Simulation summary

Task: estimate the ωB97M-V//ωB97X-D3(BJ) result for gaseous Si(GeH3)Cl3 (name: trichloro(germyl)silane).
Answer: Cl 3p character of the excess-electron orbital in the relaxed anion 34 %, Si 3p character of the excess-electron orbital in the relaxed anion 32 %, Si 3s character of the excess-electron orbital in the relaxed anion 23 % and root-mean-square radius of the excess electron's orbital at the optimized anion geometry 2.1 Å

Task: estimate the ωB97X-D3(BJ) result for gaseous BF3(NHMe2) (name: (dimethylamine)trifluoroboron).
Answer: distance from central B to ligand F 1.380 Å, distance between the boron and nitrogen atoms 1.662 Å, narrowest F–B–F angle 113 degrees, maximum F-B-F angle 114 degrees, smallest F–B–N bond angle 105 degrees and max. bond angle F-B-N 106 degrees

Task: estimate the LAK + Boltzmann transport with a constant mean free path result for tetragonal Sc2Rh5GaB2 (P4/mbm) (crystal structure from r2SCAN) (remark: not checked against measurements).
Answer: [ρ(B) − ρ(0)]/ρ(0) (orbital, B ⊥ J, mean of three axes, Bλ = 100 T nm) 2.9 %, [ρ(B) − ρ(0)]/ρ(0) (orbital, B ⊥ J, mean of three axes, Bλ = 1000 T nm) 74 %, ordinary (orbital) longitudinal magnetoresistance averaged over three axes at a field–mean-free-path product of 100 T nm 1.6 % and ordinary (orbital) longitudinal magnetoresistance averaged over three axes at a field–mean-free-path product of 1000 T nm 37 %

Task: estimate the r2SCAN+rVV10//rev-vdW-DF2 result for Rh(C2H5)(CO)2* → Rh(C2H4)(CO)2* + H* on Al/Rh-terminated RhAl(110) (remark: this method puts whole depositions too far uphill).
Answer: reaction energy with each species adsorbed separately -0.67 eV

Task: estimate the r2SCAN+rVV10 result for (001)-oriented polar orthorhombic Hf0.5Zr0.5O2 (space group Pca2_1) between short-circuited (110)-oriented tungsten electrodes (8 cation planes thick, ordered alloy, bcc W strained to fit the film, abrupt single-domain model, polarization counted from cubic fluorite, with 1/2 F added for each outermost cation at its top interface, polarized away from the top interface, at the interface that the polarization points away from) (remark: not checked against measurements).
Answer: areal number density of film O to electrode W contacts 17.7 per nm², shortest contact distance between film O and electrode W atoms 2.00 Å, average O–W contact length (O in the film, W in the electrode) 2.16 Å, areal number density of film F to electrode W contacts 3.8 per nm², shortest contact distance between film F and electrode W atoms 2.16 Å and average F–W contact length (F in the film, W in the electrode) 2.21 Å

Q: What does LAK on r2SCAN geometries give for an O atom (bonded to 3 Ga at 1.85 to 2.02 Å) in In-Ga-O in the amorphous phase (In:Ga at. ratio 1:5) (melt-quench model no. 2, without defects) (remark: such values missed their lab check; a learned potential made the glass)?
A: The C_Q (e²qQ/h) of ¹⁷O is 5.21 MHz.

Q: What does r2SCAN on r2SCAN+rVV10 geometries give for a C atom (bonded to 3 H and C) of intact adsorbed acetic acid on hydroxylated monoclinic HfO2(-111), with 2.3 terminal OH and 2.3 bridging OH per nm² (coverage 0.76 per nm²) (remark: at best metastable, as a reacted form is lower)?
A: The Bader effective charge of carbon in the ground state is 0.01 e, the Bader charge of C with the core hole (hole charge included) is -1.08 e and the increase in the adsorbate's Bader electron population with the core hole (an overestimate of the charge transfer) is 0.12.

Q: What does HSE06 on r2SCAN geometries give for an In atom (neighbours O at 2.08, 2.10, 2.13, 2.23 and 2.25 Å; nearest metal Ga at 3.21 Å; 2.32 Å from the defect) at an O vacancy (charge +1; the missing O was bonded to 3 In; nearest metals In at 1.8 Å, In at 2.3 Å, In at 2.4 Å, Ga at 2.9 Å and Ga at 3.5 Å) in a-InGaZnO4 (cooling rate 3 K/ps) (remark: a learned potential made the glass; it may ionize in a larger cell; this form is never the stable one in HSE06)?
A: The s-projected atomic spin population (PAW sphere) is 0.012 electrons, the on-site p spin magnetisation within the PAW radius is 0.005 electrons and the local d spin magnetization in the PAW sphere is 0.004 electrons.

Task: estimate the r2SCAN+rVV10 result for MeOH adsorbed on a free sheet of graphene (0.77 intact molecules per nm²).
Answer: adsorption energy E_ads (negative = exothermic) -0.22 eV

Q: What does r2SCAN + Boltzmann transport with a constant mean free path give for full-Heusler YPd2Pb (crystal structure from r2SCAN) (remark: not checked against measurements; the lattice has imaginary phonons at 295 K in one or more functionals)?
A: The [ρ(B) − ρ(0)]/ρ(0) (orbital, B ⊥ J, mean of three axes, Bλ = 100 T nm) is 2.0 %, the [ρ(B) − ρ(0)]/ρ(0) (orbital, B ⊥ J, mean of three axes, Bλ = 1000 T nm) is 46 %, the ordinary (orbital) longitudinal magnetoresistance averaged over three axes at a field–mean-free-path product of 100 T nm is 1.5 % and the ordinary (orbital) longitudinal magnetoresistance averaged over three axes at a field–mean-free-path product of 1000 T nm is 32 %.

Q: What does rev-vdW-DF2 give for CH3CH(CH2)NCHCNC* ⟶ CH3C(CH2)NCHCNC* + H* at the Ni-terminated (100) facet of δ-phase Ni2Si (lattice constants b < a < c) (remark: this method missed its lab check)?
A: The activation energy from the adsorbed reactant is 0.69 eV.

Task: estimate the r2SCAN + SOC + Boltzmann transport with a constant mean free path result for hexagonal Nb3S4 (P6_3/m) (crystal structure from r2SCAN) (remark: the same calculation in r2SCAN missed its lab check; the mean Hall coefficient's sign depends on the scattering that is assumed; so anisotropic that a polycrystal's value can lie far from the mean).
Answer: ordinary low-field Hall coefficient RH for B ∥ a at 295 K (negative for electrons) 1.52 ×10⁻¹⁰ m³/C, low-field ordinary RH (295 K, H ∥ c) 16.4 ×10⁻¹⁰ m³/C and direction-averaged ordinary low-field Hall coefficient RH at 295 K (negative for electrons) 6.50 ×10⁻¹⁰ m³/C

Q: What does ωB97M-V without VV10//ωB97X-D3(BJ) give for gaseous ScI (name: scandium monoiodide) (remark: not checked against measurements; a ground state's spin is unsure)?
A: The isotropic static electronic polarizability is 20.9 Å^3.

Q: What does LAK + Boltzmann transport with a constant relaxation time give for LuPdIn (P-62m) (r2SCAN structure) (remark: the same calculation in r2SCAN missed its lab check on Hall coefficients for a constant mean free path; the mean Hall coefficient's sign depends on the scattering that is assumed; so anisotropic that a polycrystal's value can lie far from the mean)?
A: The ordinary low-field Hall coefficient RH for B ∥ a at 295 K (negative for electrons) is 1.18 ×10⁻¹⁰ m³/C, the low-field ordinary RH (295 K, H ∥ c) is 5.82 ×10⁻¹⁰ m³/C and the direction-averaged ordinary low-field Hall coefficient RH at 295 K (negative for electrons) is 2.73 ×10⁻¹⁰ m³/C.

Q: What does r2SCAN meta-GGA give for an O vacancy (charge +1; the missing O was bonded to 1 In, 1 Ga and 1 Zn; nearest metals In at 1.9 Å, Zn at 2.0 Å, Ga at 2.6 Å, Ga at 3.7 Å and Ga at 3.9 Å) in amorphous In-Ga-Zn oxide (In:Ga:Zn = 1:2:1) (remark: not checked against measurements; a learned potential made the glass; this form is never the stable one in HSE06)?
A: The overall ESR hyperfine broadening from In, Ga and H nuclei (standard deviation σ) is 580.2 mT, the square root of the second central moment of the full EPR spectrum due to In, Ga and H hyperfine interactions without the nucleus contributing most is 2.7 mT and the PR_spin (fraction of cell, ≈170 atoms) is 0.025.

Task: estimate the rev-vdW-DF2 result for Al-terminated Al3Ta(110) with one Ta atom 4.0 Å below the surface replaced by Zn (remark: this method missed its lab check on pure metals).
Answer: Zn-for-Ta substitution energy vs. solid zinc and tantalum 1.78 eV